{"compound": "bare W(110)", "system": "(cyclopentadienyl)trimethoxohafnium adsorbed on a full inhibitor layer of aniline (bound by aniline → C6H6N* + ½ H2; 2.0 per nm²), less one molecule per cell,, 1.48 nm² cell", "method": "transition-state theory on rev-vdW-DF2//r²SCAN+rVV10", "remark": "not checked against measurements; with estimated vibrations", "Arrhenius activation energy of molecular desorption (250 °C) [eV]": 2.68, "log10 of the rate constant of molecular desorption in s⁻¹ (150 °C)": -7.5, "log10 of the rate constant of molecular desorption in s⁻¹ (250 °C)": -1.4, "log10 of the rate constant of molecular desorption in s⁻¹ (350 °C)": 2.7}
{"compound": "an isolated pair of neutral Ar and Co atoms", "system": "lowest electronic state found, relative to the separate atoms", "method": "scalar-relativistic CCSD(T)", "remark": "not checked against measurements; less sure, as one determinant describes the pair poorly", "interaction energy (0.3 Å apart) [eV]": 3743.1, "interaction energy (1.4 Å apart) [eV]": 12.48, "interaction energy (1.5 Å apart) [eV]": 8.387, "interaction energy (1.6 Å apart) [eV]": 5.653, "interaction energy (2.4 Å apart) [eV]": 0.721}
{"compound": "bimolecular gas-phase exchange ScBr3 + Si2H6 → ScHBr2 + SiH3SiH2Br", "method": "CCSD(T)//ωB97X-D3(BJ)", "remark": "not checked against measurements", "reaction enthalpy at 298 K [kJ/mol]": 143.9}
{"compound": "Si-I", "system": "Cd_{i}, net spin 1 μB at charge +1 and 0 μB at charge 0, in a metastable form at charge +1", "method": "HSE06 hybrid DFT", "remark": "one charge is never the lowest (negative U); such values missed their lab check", "relaxation energy (charge +1, from the geometry of charge 0) [eV]": 0.16, "relaxation energy (charge 0, from the geometry of charge +1) [eV]": 0.55}
{"compound": "reaction Ir(MeCp)(chd)* → Ir(cyclo[C(CH2)CHCHCHCH])(chd)* + H* on Ir(111) precovered with 1.2 (MeCp) per nm²", "system": "1.61 nm² cell, chd: 1,3-cyclohexadiene", "method": "rev-vdW-DF2", "remark": "this method missed its lab check on clean surfaces' barriers; it binds differently on the clean surface", "energy of the transition state less that on the clean surface, both relative to the gas [eV]": 0.42}
{"compound": "C", "space_group": "Fd-3m", "system": "As on C's site next to a vacancy of C, charge +1, spin 1, about D3d symmetry, nucleus: C with 4 C at 1.53 to 1.55 Å, 2.44 Å from the atom with the most spin, mean of 12 alike", "method": "PBEsol on HSE06 geometries", "isotropic ¹³C hyperfine coupling a [MHz]": 2.45, "axial ¹³C hyperfine coupling b (A∥ = a + 2b) [MHz]": 1.27, "net spin on the atom (in its Voronoi cell) [electrons]": 0.018}
{"compound": "GaN", "space_group": "P63mc", "system": "ordered alloy with In on 1 of 6 Ga sites, wurtzite structure, neutral Ga5InN6 cell of symmetry P31m, in tension along [0001], other stresses relaxed", "method": "RPBE", "true tensile stress (at 1% tensile strain) [GPa]": 2.78, "true tensile stress (at 2.5% tensile strain) [GPa]": 6.88, "true tensile stress (at 5% tensile strain) [GPa]": 13.2, "true tensile stress (at 7.5% tensile strain) [GPa]": 18.6, "true tensile stress (at 10% tensile strain) [GPa]": 22.5, "true tensile stress (at 11.6% tensile strain) [GPa]": 23.4}
{"compound": "neutral loss of OH on electron ionization of gaseous AsH2(OH) (products: AsH2⁺ + OH + 2 e⁻)", "method": "B2GP-PLYP-D3(BJ)//ωB97X-D3(BJ)", "remark": "not checked against measurements", "thermochemical threshold energy at 0 K [eV]": 12.58}
{"compound": "shorted metal-ferroelectric-metal structure of Pca2_1 Hf0.5Zr0.5O2(111) with Ru(0001) as top and bottom electrodes", "system": "6 cation planes thick, ordered alloy, hcp Ru strained to fit the film, abrupt single-domain model, polarization counted from cubic fluorite, polarized from bottom to top, with one O vacancy just under cation plane 6 from the bottom (by its place in the cubic fluorite), on a site that is threefold in the bulk, one per 45 Å², neutral cell", "method": "r²SCAN+rVV10", "remark": "not checked against measurements", "distance from the emptied site to the nearest Zr (after relaxation) [Å]": 2.17, "distance from the emptied site to the nearest O (after relaxation) [Å]": 2.13, "distance from the emptied site to the nearest Hf (after relaxation) [Å]": 2.15}
{"compound": "gas-phase bond fission of SnF2Br2 yielding SnFBr2 + F", "method": "PBE0-D3(BJ)//ωB97X-D3(BJ)", "remark": "not checked against measurements", "bond dissociation energy at 0 K [eV]": 4.38}
{"compound": "gas-phase reaction MoOCl4 + Si(NH2)(OSiH3)3 → Mo(OSi(OSiH3)3)(NH2)Cl4", "system": "second reactant: a molecular model of an amino group on oxide; surface modeled: silicon oxynitride", "method": "ωB97X-D3(BJ) (ωB97X-V for some structures)", "activation entropy at 298 K and 1 bar (from separated reactants, singlet path) [J/(mol K)]": -222.8, "zero-point contribution to the activation enthalpy (from separated reactants, singlet path) [kJ/mol]": 6.5}
{"compound": "HF adsorbed on bare Ag(111)", "system": "coverage 0.87 per nm², intact", "method": "r²SCAN+rVV10", "shortest nonbonded distance from adsorbate F to surface Ag [Å]": 2.89, "largest change in F-H bond length on adsorption [Å]": 0.013}
{"compound": "polar Pca2₁ phase of HfO2 with 6.25 cat.% Y and compensating vacancies on 1.56% of O sites", "system": "stress-free, one quasi-random Hf30Y2O63 cell, uniform polarization reversal through the tetragonal structure", "method": "GGA-PBEsol", "remark": "the same calculation in r2SCAN+rVV10 missed its lab check; the tetragonal structure is distorted; real films switch at far lower fields", "intrinsic coercive field from the path's steepest slope (forward) [MV/cm]": 16.1, "intrinsic coercive field from the path's steepest slope (backward) [MV/cm]": 12.3}
{"compound": "AlMe3 adsorbed on α-cristobalite SiO2(101) with 4.9 F per nm²", "system": "coverage 0.61 per nm², intact", "method": "HSE06-D3//r²SCAN+rVV10", "remark": "not checked against measurements", "adsorption energy (against half a free Al2Me6 molecule) [eV]": -0.01}
{"compound": "amorphous oxide of Ga and Zn in the atomic ratio 1:2", "system": "interstitial H (charge 0; as H on metal; nearest metals Zn at 1.8 Å, Zn at 1.8 Å, Zn at 2.0 Å, Zn at 2.6 Å and Ga at 2.8 Å)", "method": "r2SCAN meta-GGA", "remark": "not checked against measurements; a learned potential made the glass; the structure isn't a minimum in HSE06; this form is never the stable one in HSE06", "standard deviation of the whole ESR pattern from In, Ga and H hyperfine splittings [mT]": 10.3, "standard deviation of the whole ESR pattern from In, Ga and H hyperfine splittings (without the nucleus that adds most) [mT]": 1.0, "participation ratio of the spin (as a share of a cell of about 160 atoms)": 0.070}
{"compound": "gaseous MoOCl(OtBu)", "system": "name: (tert-butoxo)chlorooxomolybdenum", "method": "ωB97M-V without VV10//ωB97X-D3(BJ)", "dipole moment [D]": 4.23}
{"compound": "tetragonal P42/nmc Hf0.5Zr0.5O2 with Gd substituting 12.5% of the cation sites and charge-compensating vacancies on 3.12% of the O sites", "system": "stress-free, one quasi-random Hf14Zr14Gd4O62 cell", "method": "HSE06 on r²SCAN+rVV10 geometries", "remark": "not checked against measurements; the tetragonal cell is distorted, and is tetragonal only on average; nearer to cubic than to tetragonal; 4f levels left out", "highest filled level relative to the polar Pca21 phase's (aligned at the anions) [eV]": -0.01, "lowest empty level relative to the polar Pca21 phase's (aligned at the anions) [eV]": 0.31}
{"compound": "gas-phase reaction Nb(O)Et3 → Nb(O)Et2 + Et", "method": "a collision-limit estimate on CCSD(T)//PBE0-D3(BJ)", "remark": "not checked against measurements", "log10 of an upper bound on the high-pressure rate constant in s⁻¹ (200 °C)": -10.4, "log10 of an upper bound on the high-pressure rate constant in s⁻¹ (300 °C)": -5.4, "log10 of an upper bound on the high-pressure rate constant in s⁻¹ (400 °C)": -1.8}
{"compound": "AlSb", "space_group": "F-43m", "system": "Ru on Al's site", "method": "r²SCAN+rVV10 with HSE06 band edges", "zero phonon line (electron capture at charge +1) [eV]": 1.06}
{"compound": "amorphous oxide of In and Zn in the atomic ratio 1:3", "system": "Zn atom (bonded to 5 O; 3.69 Å from the defect) at an O vacancy (charge 0; the missing O was bonded to 2 In and 2 Zn; nearest metals In at 1.4 Å, Zn at 2.1 Å, In at 2.7 Å, Zn at 3.2 Å and Zn at 3.3 Å)", "method": "r2SCAN meta-GGA", "remark": "not checked against measurements; a learned potential made the glass; includes a lasting rearrangement of the glass; with the core hole its sign may differ", "initial-state Zn 1s binding-energy shift (relative to its element's mean in the defect-free film) [eV]": 0.38, "initial-state Zn 1s binding-energy shift (relative to the same atom without the defect) [eV]": 0.13}
{"compound": "Si32P4O74 supercell representing PSG with Si/P = 8", "system": "reaction Si-O + H2 → Si-H + H-O of one molecule with one Si-O bond, at one 1.63 Å bond picked for a low product, with the attacked Si bonded to 4 O, and the leaving O to 2 Si at an angle of 156° to the bond, before the molecule comes", "method": "r²SCAN+rVV10", "remark": "the glass is a bond-switching model", "Bader charge of the attacked Si [e]": 3.27, "Bader charge of the leaving O [e]": -1.64}
{"compound": "Hdmpd adsorbed on Ru(0001)", "system": "Hdmpd: 2,4-dimethyl-1,3-pentadiene", "method": "r²SCAN+rVV10//rev-vdW-DF2", "remark": "the same calculation in rev-vdW-DF2 missed its lab check", "adsorption energy (negative if bound) [eV]": -3.00, "formation energy (against CH4(g) and H2(g)) [eV]": 4.21}
{"compound": "gaseous ZrCpMe3", "system": "name: (cyclopentadienyl)trimethylzirconium", "method": "ωB97M-V without VV10//ωB97X-D3(BJ)", "remark": "not checked against measurements", "mean static electronic polarizability [Å³]": 20.1}
{"compound": "Ru_Al at the (211) twin boundary in θ-CuAl2", "system": "one solute atom per 0.74 nm²", "method": "GGA-PBEsol", "remark": "not checked against measurements", "Rice-Wang change in the work of separation per solute atom (negative if embrittling) (solute left where the cleavage finds it) [eV]": 1.34}